- Si on C's site near the interface of nitrided SiO2 on the polar faces of 4H-SiC, 0.7 Å into the 4H-SiC from interface 1, the Si face, (0001), of 4H-SiC against nitrided SiO2, at a site bonded to 4 Si: HSE06 (remark: one site in one model; includes a wider rearrangement of the stack; its rebonding leaves an atom further out short of a bond; not converged with the cell's size; this method missed its lab check) effective correlation energy U_eff at charge state +3 -1.05 eV